DFT results

As measured, ScAl3 (Pm-3m) has a density of 3.032 g/cm³ (X-ray density).
Task: estimate the r2SCAN+rVV10 result for L12 ScAl3 (space group Pm-3m).
Answer: density 3.08 g/cm³, energy above competing phases -86 meV/atom, cohesive energy 4.35 eV/atom and states at Fermi level 0.30 per eV per atom

Q: What does DFT-r2SCAN give for tetragonal LaMn₂Ge₂ (space group I4/mmm, no. 139)?
A: The density is 6.62 g/cm³, the energy above competing phases is -130 meV/atom and the states at Fermi level is 0.42 per eV per atom.

Q: What does DFT-PBEsol give for MnPt11Ge24 (space group P2/m)?
A: The density is 10.51 g/cm³, the energy above competing phases is 19 meV/atom and the states at Fermi level is 0.39 per eV per atom.

Experiment gives Ti2PbC (P63/mmc) a density of 8.55 g/cm³ (theoretical density from lattice parameters).
Q: What does DFT-r2SCAN give for Ti2PbC (space group P63/mmc)?
A: The density is 8.39 g/cm³, the energy above competing phases is -33 meV/atom, the cohesive energy is 5.62 eV/atom and the states at Fermi level is 0.51 per eV per atom.